* low-density amorphous InGaZnO4 (4.75 g/cm³), O atom (bonded to 3 In and 1 Ga; 3.04 Å from the defect) at an O vacancy holding one H (charge -1; as H on metal; the missing O was bonded to 1 In, 1 Ga and 1 Zn; nearest metals In at 1.7 Å, Zn at 1.8 Å, Ga at 2.3 Å, In at 3.7 Å and In at 4.2 Å): r2SCAN (remark: such values missed their lab check; a learned potential made the glass; metals trap two of the electrons, and in HSE06 such forms are almost never as stable as charge +1) ¹⁷O quadrupole coupling constant (C_Q) -2.72 MHz, quadrupole asymmetry parameter η 0.71